r²SCAN predicts that the (0001) surface of Rh7Co2 [P-31m] (12.8 Å film) (remark: not the ground state) has a DOS within ~0.2 eV of EF of 1.119 states/eV per atom, a spin polarization ratio near the Fermi energy of -4.49 % and a largest single-site spin moment (m_max) of 2.309 μ_B. PBEsol predicts that Ca₃PdCu [P2₁/m] has a DOS within ~0.2 eV of EF of 0.465 states/eV per atom. TASK predicts that the (001) facet of Au₂Cu [I4/mmm] (thickness t = 11.4 Å) (remark: doubtful) has a DOS within ~0.2 eV of EF of 0.225 states/eV per atom. PBEsol gives the (010) surface of ZrTiN2 [C2/m] (7.8 Å film) a DOS within ~0.2 eV of EF of 0.547 states/eV per atom. r²SCAN predicts that the (010) facet of TaNi₄Ga [C2/m] (thickness t = 3.9 Å) has a DOS within ~0.2 eV of EF of 1.226 states/eV per atom. LDA+SOC gives a (0001) film of HfTa2Nb2 (about 10 Å thick (on the ordered crystal's own axes), with Mo for the outermost Ta) a DOS within ~0.2 eV of EF of 1.224 states/eV per atom. HISS gives the (110) facet of Sc₄ZrZn [P4/mmm] (thickness t = 4.5 Å) a DOS within ~0.2 eV of EF of 0.761 states/eV per atom. r2SCAN+rVV10 predicts that a sheet of ZrTe2 [P63mc] (1 layer) has a DOS within ~0.2 eV of EF of 0.257 states/eV per atom. HSE06 predicts that the (010) facet of Ir₂Si [Pnma] (thickness t = 4.0 Å) has a DOS within ~0.2 eV of EF of 0.606 states/eV per atom. WC gives the (100) facet of LaGaAl₃ [I4mm] (thickness t = 8.5 Å) a DOS within ~0.2 eV of EF of 0.479 states/eV per atom. r²SCAN gives the (100) facet of V₃Ru₅ [Pbam] (thickness t = 7.8 Å) a DOS within ~0.2 eV of EF of 0.806 states/eV per atom. r2SCAN+D3(BJ) gives NiNb2S4Se2 [C2/m] a DOS within ~0.2 eV of EF of 0.180 states/eV per atom. r²SCAN predicts that the (100) facet of Ba₃IrO₇ [P4/mbm] (thickness t = 11.6 Å) has a DOS within ~0.2 eV of EF of 0.408 states/eV per atom, a spin polarization ratio near the Fermi energy of 97.91 % and a largest single-site spin moment (m_max) of 0.700 μ_B. r²SCAN gives the (110) facet of MnFe₂PdNi₂ [P4/mmm] (thickness t = 3.7 Å) a DOS within ~0.2 eV of EF of 0.607 states/eV per atom and a largest single-site spin moment (m_max) of 4.095 μ_B. rev-vdW-DF2 predicts that Cr₄Ru [I4/m] has a DOS within ~0.2 eV of EF of 1.186 states/eV per atom. HSE06 gives Ti₄VGa₅ [P4/mmm] a DOS within ~0.2 eV of EF of 0.473 states/eV per atom. PBEsol predicts that the (101̄0) facet of Sc₃Au₂CuZn₃ [P6̄2m] (thickness t = 12.2 Å) has a DOS within ~0.2 eV of EF of 0.803 states/eV per atom. HSE06 predicts that Zr2ZnN [R-3m] has a DOS within ~0.2 eV of EF of 0.364 states/eV per atom and a mean magnitude of the group velocity on the Fermi surface of 4.910 10⁵ m/s. PBEsol gives the (110) surface of Mg2Hf2Ti [I4/mmm] (6.4 Å film) a DOS within ~0.2 eV of EF of 1.311 states/eV per atom. r²SCAN predicts that a (110) film of Ta4WRu (about 9 Å thick, with Fe for the outermost Ru) has a DOS within ~0.2 eV of EF of 0.706 states/eV per atom. r2SCAN+rVV10 predicts that the (110) facet of TiNi₂Cu [P4/mmm] (thickness t = 8.6 Å) has a DOS within ~0.2 eV of EF of 0.484 states/eV per atom. r²SCAN gives the (001) facet of Ta₃Mo [P4/nmm] (thickness t = 13.0 Å) a DOS within ~0.2 eV of EF of 0.749 states/eV per atom. r2SCAN+SOC predicts that the (110) surface of ScBiSe [P4/nmm] (8.1 Å film) has a DOS within ~0.2 eV of EF of 0.622 states/eV per atom. r²SCAN predicts that the (001) facet of SrCuSn₂ [Cmcm] (thickness t = 4.5 Å) has a DOS within ~0.2 eV of EF of 0.775 states/eV per atom.